DFT results

Calculations on a substitutional Pt atom in fcc palladium (1 in 27) with GGA-PBEsol yield a substitution energy of -0.12 eV.
Calculations on a (112̄0)-oriented surface of Cd₃S₂Se (space group #156) (4.3 Å film) with HSE06@PBE yield an ionization potential of 6.55 eV.
With r²SCAN, we obtain for lutetium scandium yttrium oxide (LuScY₂O₆) (space group #8) (remark: doubtful) a hole mass (harmonic mean over directions) of 1.410 m_e.
Calculations on the (100) surface of GeSiO4 (space group P21) (13.2 Å film) with GGA-PBE yield an electron affinity of 5.46 eV.
With LDA, we obtain for a substitutional Bi impurity at the Si site in CdSnSi₂O₇ (space group #5) (1 in 6) a net spin moment of the cell of 0.926 μB and a largest spin moment on one atom of 0.238 μB.
Calculations on the (010) surface of MgCdZn2O4 (space group Amm2) (7.9 Å film) with r²SCAN (remark: doubtful: it includes the strain energy of another functional's geometry) yield a surface energy of 2.65 J/m².
With GGA-PBEsol, we obtain for CdAsP (space group #24) a density of 5.244 g/cm³, a mean distance to the nearest neighbour of 2.417 Å, a lattice constant a of 4.548 Å, a lattice constant b of 7.530 Å, a lattice constant c of 8.075 Å and a mean distance from As to its 4 nearest neighbours of 2.517 Å.
With GGA-PBE, we obtain for a neutral O vacancy (2-fold site) in Cs3ScV2O8 (space group P-3m1) (28-atom cell) a mean outward shift of the defect site's first shell of neighbours of 0.220 Å and a largest shift of a host atom of 0.220 Å.
With r2SCAN+rVV10, we obtain for the (0001) surface of C40 TaSi2 (space group P6422) (10.9 Å film) (remark: doubtful: it includes the strain energy of another functional's geometry) a surface energy of 2.77 J/m².
With revTPSS, we obtain for a (112̄0)-oriented surface of barium strontium fluoride (BaSrF₄) (space group #166) (4.3 Å film) an ionization potential of 6.89 eV.
With PBE+D3(BJ), we obtain for neutral antisite Zr on the Hf sublattice in hafnium zirconium tin sulfide (Hf₂Zr₂SnS₁₀) (space group #164) (45-atom cell, from the pure elements) a formation energy of 0.10 eV.
With GGA-PBEsol, we obtain for a substitutional Ti impurity at the Ga site in potassium sodium gallium arsenide (K₂NaGaAs₂) (space group #15) (1 in 4) (remark: doubtful: the moment doesn't fit the electron count, so bands are partly filled on this k-mesh) a net spin moment of the cell of 0.886 μB and a largest spin moment on one atom of 0.368 μB.